Computed values

rev-vdW-DF2 run on additional Cl adatom on Al/Ir-terminated IrAl(110) already covered with 7.8 Cl per nm², cell cross-section 1.02 nm^2 (remark: the layer rearranges into a higher form than its reference, and a lower one may exist) finished: shortest bond from adsorbate Cl to surface Al = 2.15 Å
ωB97X-D3(BJ) run on gaseous SiH2ClOCH2CH3 finished: dipole moment = 1.73 D
r2SCAN run on MoP (P-6m2), interstitial Fe (remark: not checked against measurements) finished: solution energy (against bulk Fe) = 3.58 eV
r2SCAN run on oxygen vacancy with incorporated fluorine near the interface between amorphous HfO2 and the amorphous SiO2 beneath it, 2.7 Å into the a-HfO2 from interface 1 (remark: one site in one model; includes a wider rearrangement of the stack; not checked against measurements) finished: binding energy (positive if bound) relative to a free F atom (Fermi level at the CBM of amorphous HfO2) = 7.00 eV